Computed values

GLLB-SC predicts that ZnTe (space group F-43m) (at 0.5 GPa) has a mean electron mass of 0.10 m_e. Experiment gives ZnTe (cubic, F-43m) at ambient pressure an electron mass of 0.122 m_e.